First-principles data

Task: estimate the r²SCAN+U result for BiCrNbO6 (Cmm2, no. 35).
Answer: mean atoms-in-molecules (AIM) basin volume for Bi 14.6 Å³, mean atoms-in-molecules (AIM) basin volume for Cr 7.9 Å³, mean atoms-in-molecules (AIM) basin volume for Nb 9.2 Å³ and mean atoms-in-molecules (AIM) basin volume for O 13.0 Å³

Task: estimate the r²SCAN+rVV10 shifted to the HSE06 gap result for Tl2Y2PaS6 (C2/m, no. 12).
Answer: refractive index extrapolated to infinite wavelength 2.34, high-frequency dielectric constant 5.45, n at 589 nm 2.72, long-wavelength refractive-index anisotropy 0.061, birefringence at 589 nm 0.391 and optical absorption edge at 1 μm⁻¹ (direct transitions only) 2.09 eV

Q: What does r²SCAN give for Sc2VRu3 (Cmmm, no. 65)?
A: The V_zz(V) is 0.44 ×10²¹ V/m², the (V_xx − V_yy)/V_zz at the V site is 0.97, the V quadrupolar coupling constant C_Q (absolute value) is 0.552 MHz and the highest nuclear quadrupole resonance frequency of vanadium is 0.106 MHz.

Q: What does r²SCAN+rVV10 give for Ba3OSe2 (C2/c, no. 15)?
A: The E_hull is 71 meV/atom, the cohesion energy is 4.96 eV atom⁻¹ and the ρ_calc is 5.00 g cm⁻³.